Simulation summary

crystal	case	method	remark	¹⁷O C_Q [MHz]
melt-quenched amorphous InGaZnO4 (quench rate 270 K/ps)	O atom (bonded to 1 In and 2 Ga at 1.82 to 2.31 Å), quenched, defect-free, sample ID 5	LAK on r²SCAN geometries	such values missed their lab check; a learned potential made the glass	-3.81